DFT results

Task: estimate the HSE06 result for delta-Y2S3.
Answer: calculated E_g (direct) 2.39 eV
When it is measured, the band gap is 2.58 eV (monoclinic).

Task: estimate the HSEsol result for cubic NbC (remark: without LO-TO splitting).
Answer: highest optical phonon frequency at Γ 562 cm⁻¹
Experimentally, NbC (Fm-3m) has a zone-centre TO phonon of 17 THz (zone-centre optical mode, TO and LO not distinguished).

Q: What does B3LYP give for tetragonal Al14 Ca12 O33 in I-4, no. 82?
A: The calculated energy band gap is 3.53 eV.
Measurements on Al14 Ca12 O33 (I-43d) find a band gap of 6.5 eV (undoped insulator, to cage conduction band).

Task: estimate the MS2 result for orthorhombic Ba1 Fe2 Se3 in Pnma, no. 62 (remark: in its own antiferromagnetic order).
Answer: magnetic moment per atom 0.00 μB/atom